Simulation summary

formula; space group; functional; lattice parameter along the a axis [Å]; c-axis length [Å]; ρ_calc [g/cm3]; nearest-neighbor distance averaged over all atoms [Å]; shortest bond length from Br to its first coordination sphere [Å]; distance from bromine to the furthest atom in its first coordination sphere [Å]
Sc2H2FBr3; P3m1; HSE06+D3; 3.496; 13.09; 4.203; 2.324; 2.737; 2.994